Computed values

Formula, Symmetry, Functional, Remark, p-type doping limit above the VBM [eV], n-type pinning energy below the conduction band minimum [eV]
Sr2MgBiSb, "Cmc21, no. 36", r2SCAN+rVV10 with HSE06 band edges, -, 0.07, -0.28
LiCuCO3, "P21/c, no. 14", r2SCAN with HSE06 band edges, only lower bounds, -0.72, 2.55
Ag2Al2Se3S, "C2, no. 5", r2SCAN with HSE06 band edges, -, -0.06, 0.87
AgCuCdSiSe4, I-4, r2SCAN with HSE06 band edges, only lower bounds, 0.39, 0.50